First-principles data

Formula, System, Method, Remark, Energetically favoured charge state throughout the energy gap of In2O3 in the bixbyite structure [e]
an O vacancy with added 2 F near the interface of amorphous Al2O3 on bixbyite In2O3(001), 0.0 Å into the bixbyite In2O3 from interface 1, r2SCAN meta-GGA, one site in one model; shallow levels aren't counted, 0.00